- a Si dangling bond (backed by three Si) with added Cl near the interface of HfO2 on Si(001), 0.7 Å into the Si from interface 2, the lower (001) face of Si against HfO2: HISS (remark: one site in one model; the site was built around H, so may be tight; a lower structure may be missing; the passivant also bonds to other atoms; not checked against measurements) binding energy (positive if bound) relative to a free Cl atom (charge 0 before and after) 4.24 eV, binding energy (positive if bound) relative to a free Cl atom (Fermi level at the VBM of Si) 4.20 eV, binding energy (positive if bound) relative to a free Cl atom (Fermi level at mid-gap of Si) 3.84 eV, binding energy (positive if bound) relative to a free Cl atom (Fermi level at the CBM of Si) 3.13 eV
- threefold-coordinated Ge site (two Ge neighbors, one O neighbor) with Cl added to its dangling bond near the Al2O3/Ge(001) boundary, 0.8 Å into the Ge from interface 1, the upper (001) face of Ge against Al2O3: r2SCAN (remark: one site in one model; the site was built around H, so may be tight; a lower structure may be missing; not checked against measurements) binding energy (positive if bound) relative to a free Cl atom (charge 0 before and after) 3.38 eV, binding energy (positive if bound) relative to a free Cl atom (Fermi level at the VBM of Ge) 3.28 eV, binding energy (positive if bound) relative to a free Cl atom (Fermi level at mid-gap of Ge) 3.15 eV, binding energy (positive if bound) relative to a free Cl atom (Fermi level at the CBM of Ge) 3.02 eV
- an O vacancy with added Cl near the interface of amorphous HfO2 on amorphous In2O3, 1.0 Å into the amorphous HfO2 from interface 1: HSE06 (remark: one site in one model; a lower structure may be missing; includes a wider rearrangement of the stack; not checked against measurements) binding energy (positive if bound) relative to a free Cl atom (Fermi level at the VBM of amorphous In2O3) 2.72 eV
- Si dangling bond (backed by two Ge and one O) with added Cl near the interface of HfO2/SiO2 on Si0.75Ge0.25(001) strained to Si, 0.4 Å into the Si0.75Ge0.25 from interface 4, the lower (001) face of Si0.75Ge0.25 against SiO2: HISS (remark: one site in one model; the site was built around H, so may be tight; a lower structure may be missing; not checked against measurements) binding energy (positive if bound) relative to a free Cl atom (charge 0 before and after) 4.40 eV, binding energy (positive if bound) relative to a free Cl atom (Fermi level at the VBM of Si0.75Ge0.25) 4.34 eV, binding energy (positive if bound) relative to a free Cl atom (Fermi level at mid-gap of Si0.75Ge0.25) 4.40 eV, binding energy (positive if bound) relative to a free Cl atom (Fermi level at the CBM of Si0.75Ge0.25) 4.27 eV
- As dangling bond (backed by one As, one Ga and one In) with added Cl near the interface of Al2O3 on As-terminated In0.5Ga0.5As(001), 0.9 Å into the In0.5Ga0.5As from interface 1, the upper As-terminated (001) face of In0.5Ga0.5As against Al2O3: HISS (remark: one site in one model; the carrier is trapped on other atoms nearby; the site was built around H, so may be tight; a lower structure may be missing; the passivant doesn't stay bonded at the defect; the defect moves or rebonds away from this site; not checked against measurements) binding energy (positive if bound) relative to a free Cl atom (Fermi level at the VBM of In0.5Ga0.5As) 2.72 eV
- O vacancy with added Cl near the interface of orthorhombic Hf0.5Zr0.5O2(100) on amorphous SiO2, 0.3 Å into the orthorhombic Hf0.5Zr0.5O2 from interface 1: HISS (remark: one site in one model; includes a wider rearrangement of the stack; not checked against measurements) binding energy (positive if bound) relative to a free Cl atom (charge +2 before and after) -0.10 eV, binding energy (positive if bound) relative to a free Cl atom (charge +1 before and after) 4.08 eV, binding energy (positive if bound) relative to a free Cl atom (charge 0 before and after) 2.01 eV, binding energy (positive if bound) relative to a free Cl atom (charge -1 before and after) 2.98 eV, binding energy (positive if bound) relative to a free Cl atom (Fermi level at mid-gap of orthorhombic Hf0.5Zr0.5O2) 1.99 eV, binding energy (positive if bound) relative to a free Cl atom (Fermi level at the CBM of orthorhombic Hf0.5Zr0.5O2) 2.34 eV
- a Ga dangling bond (backed by three N) with added Cl near the interface of Al2SiO5 on GaN(0001), 0.8 Å into the GaN from interface 1, the Ga face, (0001), of GaN against Al2SiO5: HISS (remark: one site in one model; the site was built around H, so may be tight; a lower structure may be missing; the passivant also bonds to other atoms; includes a wider rearrangement of the stack; not checked against measurements) binding energy (positive if bound) relative to a free Cl atom (Fermi level at the VBM of GaN) 1.15 eV
- V_O–Cl complex near the a-SiO2/a-InGaZnO4 interface, 1.2 Å into the amorphous InGaZnO4 from interface 2: r2SCAN (remark: one site in one model; includes a wider rearrangement of the stack; a lower structure may be missing; not checked against measurements) binding energy (positive if bound) relative to a free Cl atom (Fermi level at the VBM of amorphous InGaZnO4) 2.58 eV, binding energy (positive if bound) relative to a free Cl atom (Fermi level at mid-gap of amorphous InGaZnO4) 3.33 eV
- Si dangling bond (backed by three O) with added Cl near the interface of SiO2 on Si(001), 3.1 Å into the amorphous SiO2 from interface 1: HISS (remark: one site in one model; the site was built around H, so may be tight; a lower structure may be missing; not checked against measurements) binding energy (positive if bound) relative to a free Cl atom (charge 0 before and after) 5.03 eV, binding energy (positive if bound) relative to a free Cl atom (Fermi level at the VBM of Si) 4.61 eV, binding energy (positive if bound) relative to a free Cl atom (Fermi level at mid-gap of Si) 5.03 eV, binding energy (positive if bound) relative to a free Cl atom (Fermi level at the CBM of Si) 5.03 eV
- V_O–Cl complex near the a-Al2O3/a-InGaZnO4 interface, 1.5 Å into the amorphous InGaZnO4 from interface 1: r2SCAN (remark: one site in one model; a nearby site is lower; a lower state of another sort isn't counted; a lower structure may be missing; not checked against measurements) binding energy (positive if bound) relative to a free Cl atom (Fermi level at the VBM of amorphous InGaZnO4) 1.97 eV, binding energy (positive if bound) relative to a free Cl atom (Fermi level at mid-gap of amorphous InGaZnO4) 2.72 eV, binding energy (positive if bound) relative to a free Cl atom (Fermi level at the CBM of amorphous InGaZnO4) 3.48 eV
- O vacancy–Cl complex near the amorphous Al2O3/bixbyite In2O3(001) interface, 0.1 Å into the amorphous Al2O3 from interface 1: HSE06 (remark: one site in one model; includes a wider rearrangement of the stack; not checked against measurements) binding energy (positive if bound) relative to a free Cl atom (charge +1 before and after) 2.25 eV
- C dangling bond (backed by three C, a C on a Si site of the top layer) with added Cl near the interface of SiO2 on the polar faces of 4H-SiC (model 4), 1.1 Å into the 4H-SiC from interface 1, the Si face, (0001), of 4H-SiC against SiO2: r2SCAN (remark: one site in one model; the site was built around H, so may be tight; a lower structure may be missing; not checked against measurements) binding energy (positive if bound) relative to a free Cl atom (charge 0 before and after) 2.56 eV, binding energy (positive if bound) relative to a free Cl atom (Fermi level at the VBM of 4H-SiC) 1.51 eV, binding energy (positive if bound) relative to a free Cl atom (Fermi level at mid-gap of 4H-SiC) 2.56 eV, binding energy (positive if bound) relative to a free Cl atom (Fermi level at the CBM of 4H-SiC) 2.56 eV